First-principles data

O1 Pb2 Zr6 [#128], neutral zirconium vacancy defect (v_Zr) (site 1 of 2), 36-atom cell, μ_i = μ_i(pure element) / MACE-MPA-0 (machine-learned potential) (remark: doubtful) / formation energy 0.9 eV
Al5 Sr1 Zn2 [#71] / r²SCAN / lattice constant a 4.205 Å / lattice constant b 7.281 Å / lattice constant c 9.995 Å